DFT results

| crystal | symmetry | method | result |
|---|---|---|---|
| Cs2GaTiBr6 | Immm | r2SCAN+U+rVV10 | nearest-neighbour bond length d(Ti–Br) 2.59 Å; nearest-neighbour bond length d(Ga–Br) 2.93 Å; nearest-neighbour bond length d(Cs–Br) 3.89 Å |
| Li3UN3 | Pm-3m | DFT (r2SCAN) | nearest-neighbour bond length d(Li–N) 2.18 Å; nearest-neighbour bond length d(U–N) 2.18 Å |
| monoclinic VFe₄Ir | C2/m, no. 12 | DFT (r2SCAN) | Fe–Fe nearest-neighbor distance 2.47 Å; nearest-neighbour bond length d(V–Fe) 2.55 Å; nearest-neighbour bond length d(Fe–Ir) 2.57 Å |
| hexagonal Ta₃InB₂ | P6₃/mmc, no. 194 | DFT (r2SCAN) | nearest-neighbour bond length d(Ta–B) 2.20 Å; nearest-neighbour bond length d(Ta–In) 3.03 Å |
| tetragonal Hf₂MnPt | P4/mmm, no. 123 | DFT (r2SCAN) | nearest-neighbour bond length d(Hf–Mn) 2.85 Å; nearest-neighbour bond length d(Hf–Pt) 2.85 Å |
| hexagonal Ti₅Cu | P-62m, no. 189 | DFT (r2SCAN) | Ti–Ti nearest-neighbor distance 2.70 Å; nearest-neighbour bond length d(Ti–Cu) 2.79 Å |
| monoclinic ZnTeO₃ | P2₁/c, no. 14 | DFT (r2SCAN) | nearest-neighbour bond length d(Te–O) 1.87 Å; nearest-neighbour bond length d(Zn–O) 1.97 Å |
| rhombohedral FrIO₃ | R3m, no. 160 | DFT (r2SCAN) | nearest-neighbour bond length d(I–O) 1.81 Å; nearest-neighbour bond length d(Fr–O) 3.29 Å |